Calculated properties

Compound; Space group; System; Functional; Remark; Voronoi spin population of the atom [electrons]
beta-SiC; -; interstitial Si (Si_{i}), 3C polytype, charge +2, spin 1, about C3v symmetry, nucleus: C with 4 Si at 1.87 to 1.91 Å, 4.73 Å from the atom with the most spin, mean of 3 alike; r2SCAN on HSE06 geometries; "the ground state is unsure; the cell is far too small for this state"; 0.006
MgO; Fm-3m; Hf on Mg's site, charge 0, spin 1, about C2h symmetry, nucleus: Mg with 6 O at 2.07 to 2.11 Å, 3.05 Å from the atom with the most spin, mean of 2 alike; PBEsol on HSE06 geometries; "another electronic state than HSE06's; not a gapped ground state in this method"; 0.011
monoclinic HfO2; #14; Cu–Lu defect pair (Cu_{i}–Lu_{Hf}), charge -1, spin 1/2, about C1 symmetry, nucleus: Hf with 7 O at 2.03 to 2.28 Å, 4.31 Å from the atom with the most spin; DD-PBE0 on HSE06 geometries; this charge is never the stable one; 0.018
GaAs; -; Ga-site Pt (Pt_{Ga}), charge -2, spin 1/2, about Cs symmetry, nucleus: Ga with 4 As at 2.42 to 2.47 Å, 3.89 Å from the atom with the most spin; r2SCAN on HSE06 geometries; -; 0.019
wurtzite GaN; P63mc; Fe on Ga's site next to Sc on Ga's site, charge 0, spin 5/2, about C1 symmetry, nucleus: Fe with 4 N at 1.94 to 1.97 Å, part of the defect and with the most spin; DD-PBE0 on HSE06 geometries; -; 4.050
Ge; -; O–S defect pair (O_{i}–S_{Ge}), at the measured lattice, charge +1, spin 1/2, about C1 symmetry, nucleus: Ge with 3 Ge at 2.43 to 2.45 Å, with the most spin; PBEsol on HSE06 geometries; -; 0.258
Si; -; S–Bi defect pair (S_{Si}–Bi_{Si}), charge 0, spin 1/2, about Cs symmetry, nucleus: Si with 4 Si at 2.36 to 2.37 Å, 5.87 Å from the atom with the most spin, mean of 2 alike; DD-PBE0 on HSE06 geometries; probably depends on the cell's size; 0.008
HfZrO4; Pc; F on O's site next to Y on Hf's site, polar orthorhombic phase, Hf and Zr in alternate (001) planes, charge -1, spin 1/2, on the O site with 1 Hf and 2 Zr at a mean 2.11 Å, about C1 symmetry, nucleus: Zr with 6 O at 2.11 to 2.39 Å and 1 F at 2.18 Å, with the most spin; r2SCAN on HSE06 geometries; this charge is never the stable one; 0.399